DFT results

| Compound | Space group | Functional | Result |
|---|---|---|---|
| intermetallic YbGa | No. 221 | DFT (r2SCAN) | occupation n_4p per Ga atom 2.0; gallium 4p band centre (filled states only, Fermi level at zero) -1.84 eV |
| Ti₂InN MAX phase | - | DFT (r2SCAN) | occupation n_3d per Ti atom 2.7; titanium 3d band centre (filled states only, Fermi level at zero) -2.53 eV; occupation n_5s per In atom 1.1; indium 5s band centre (filled states only, Fermi level at zero) -6.01 eV; occupation n_5p per In atom 2.3; indium 5p band centre (filled states only, Fermi level at zero) -3.34 eV |
| Y2NiCuC | P4/mmm | DFT (r2SCAN) | bulk modulus K 109 GPa |
| intermetallic SrPdGaSn | No. 160 | DFT (r2SCAN) | ε″ (interband, 0.5 eV) 25; ε″ (interband, 0.75 eV) 18; ε″ (interband, 1 eV) 17; ε″ (interband, 1.25 eV) 18; ε″ (interband, 1.5 eV) 22; ε″ (interband, 2 eV) 9.9 |
| intermetallic CrMnFe | No. 107 | DFT (r2SCAN) | chromium site moment -2.33 μB; manganese site moment 3.27 μB; iron site moment 2.80 μB |
| manganese gallium germanide Mn₆GaGe | No. 187 | DFT (r2SCAN) | lightness (L*) 75; CIELAB a* 1; colour coordinate b* 2; C* value in CIELAB color space 2 |
| intermetallic NiIr₃ | No. 44 | DFT (r2SCAN) | orbital-resolved DOS at EF for Ni 3d (eV⁻¹ per Ni atom) 1.07; orbital-resolved DOS at EF for Ir 5d (eV⁻¹ per Ir atom) 0.72 |
| thulium chromium oxide TmCrO₄ | No. 98 | r2SCAN+U | ab-plane hole mass 8.5 m_0; hole effective mass along the c axis 2.5 m_0 |
| ZrTeS | Pm | r2SCAN+rVV10 | volume-normalized absorption cross section of a small nanosphere in water (400–700 nm) 13 μm²/μm³; volume-normalized absorption cross section of a small nanosphere in water (700–1350 nm) 6.6 μm²/μm³ |
| intermetallic Y₂GaAl | No. 225 | DFT (r2SCAN) | V/N 23.1 Å³/atom |
| yttrium indium oxide Y₄In₂O | No. 11 | DFT (r2SCAN) | plasma frequency 1.68 eV; Fermi velocity vF (rms) 2.98 ×10⁵ m/s; λ × ρ0 54.7 ×10⁻¹⁶ Ω m²; lowest plasma frequency ωp 1.22 eV; max. plasma freq. 2.18 eV; resistivity–mean free path product along the best axis 35.1 ×10⁻¹⁶ Ω m² |
| intermetallic GaSn | No. 221 | DFT (r2SCAN) | ε″ (interband, 0.5 eV) 59; ε″ (interband, 0.75 eV) 56; ε″ (interband, 1 eV) 38; ε″ (interband, 1.25 eV) 48; ε″ (interband, 1.5 eV) 24; ε″ (interband, 2 eV) 25 |
| barium scandium iridium oxide Ba₃ScIrO₆ | No. 167 | DFT (r2SCAN) | Pugh's ductility index (B/G) 2.09; longitudinal wave velocity 5.11 km/s; transverse speed of sound 2.76 km/s; Debye velocity 3.08 km/s; θ_Debye 368 K; minimum phonon thermal conductivity 0.95 W/(m·K) |
| ZnVO₃F | No. 11 | r2SCAN shifted to the HSE06 gap | refractive index at 589 nm normal to the bc plane 2.12; refractive index for 589 nm light polarised parallel to the b-axis 2.33; refractive index for 589 nm light polarised parallel to the c-axis 2.37 |
| IrPSeS₃ | No. 12 | r2SCAN+rVV10 | mean energy of the filled sulfur 3p states measured from the valence band edge -3.41 eV |
| Ni9InGe2 | P4/mmm | DFT (r2SCAN) | product of resistivity and electron mean free path along the least favourable axis 28.0 ×10⁻¹⁶ Ω m²; current spin polarisation P 19 % |